First-principles data

crystal  space group  case  functional  remark  ¹⁷⁷Hf Fermi contact hyperfine interaction [MHz]  ¹⁷⁷Hf dipolar HFC A_dip (A∥ = A_iso + 2A_dip) [MHz]
monoclinic HfO2  P21/c  Lu on Hf's site next to Lu on Hf's site, charge -1, spin 1/2, about C1 symmetry, nucleus: Hf with 7 O at 2.05 to 2.21 Å, 2.1 Å from the atom with the most spin  r²SCAN on HSE06 geometries  this charge is never the stable one; the isotropic part lacks core polarization  -20.1  -0.66